Computed values

SnPb2SrO [P4/mmm, tetragonal], on the lattice of Ba2SrSnO; r2SCAN; lowest optical-branch frequency at the BZ center (negative for an imaginary mode) -169.3 cm⁻¹